According to r2SCAN meta-GGA, CaIr₂B₂(010) surface [No. 70] (B-terminated, with CaIr₂ beneath) has a work function φ of 4.5 eV.
At the r2SCAN meta-GGA level, WO₃(010) surface [No. 60] (O-terminated, with WO beneath) shows a surface energy of 1.5 J/m2.
At the HSE06 hybrid DFT level, a copper interstitial (Cuᵢ) in O-form P₂O₅ shows a (+/2+) thermodynamic transition level above the valence band edge of 2.14 eV, a (+/2+) thermodynamic transition level below the conduction band edge of 5.48 eV, a (-/+) thermodynamic transition level above the valence band edge of 5.18 eV and a (-/+) thermodynamic transition level below the conduction band edge of 2.44 eV.
According to r2SCAN meta-GGA, Rh₂MoO₆(001) surface [No. 136] (Rh-terminated, with 2 O beneath) has a surface energy of 1.6 J/m2.
According to r2SCAN meta-GGA, the (10-11) surface of Y2Rh3Ge [R-3m] (ending in Y over Rh2Ge) has a work function φ of 2.3 eV.
According to r2SCAN meta-GGA, the (110) surface of Bi2FeSbO8 [Cmmm] (ending in half a plane of Bi over 2 O) has an out-of-plane displacement of outer bismuth atoms (positive away from the slab centre) of -0.32 Å.
According to r2SCAN with HSE06 band edges, a silicon-site vacancy (V_Si) in garnet-type Ca₃In₂Si₃O₁₂ (remark: further charges may be stable) has a (4-/3-) thermodynamic transition level above the valence band edge of 4.05 eV and a (4-/3-) thermodynamic transition level below the conduction band edge of 1.61 eV.
At the r2SCAN meta-GGA level, a single strontium impurity atom in ε-Cu₃Sn [No. 59] (remark: it replaces Sn; with a chemical potential of 0.0 eV for the replaced atom) shows a solution energy relative to the elemental solute of 0.95 eV.
According to HSE06 hybrid DFT, Na₃LiP₂O₇(010) surface [No. 20] (Li-terminated, with a half-occupied layer of Na and 2 O beneath, from the bulk band edges) has an IP of 6.5 eV.
At the r2SCAN with HSE06 band edges level, Cu₂BeSiSe₄ [No. 121] shows a p-type limit of E_F − E_V of -0.09 eV and an n-type doping limit below the CBM of 1.33 eV.
According to r2SCAN with HSE06 band edges, interstitial H in Sr4Cu2O7 [P21/c] has a number of unpaired electrons in the +1 charge state of 0.00 and a number of unpaired electrons in the 0 charge state of 1.
According to HSE06 hybrid DFT, phosphorus on the selenium site complexed with a tungsten-site vacancy (P_Se–V_W) in 2H-WSe₂ [No. 194] (remark: P_Se–v_W(0) can rearrange into a lower defect; P_Se–v_W can rearrange into a lower defect; another spin is within 0.1 eV) has a net spin moment at charge 0 of 1 μB.